dititanium nitride (Ti2N) (P42/mnm), V_N–P complex | r²SCAN+rVV10 on rescaled r²SCAN geometries (remark: not checked against measurements; the lowest interstitial has a host atom off its site, which may take a high barrier to reach; in the undisturbed crystal it would dissolve less, bind to vacancies more strongly and perhaps move faster) | log10 of the vacancies per host atom needed to trap half of the P (100 °C): -25.8 | log10 of the vacancies per host atom needed to trap half of the P (400 °C): -14.1 | log10 of the vacancies per host atom needed to trap half of the P (800 °C): -8.7